Formula; Space group; Case; Functional; Electron affinity χ [eV]
ZrNbNO3; P21; (100) surface, 14.9 Å film; HISS; 3.93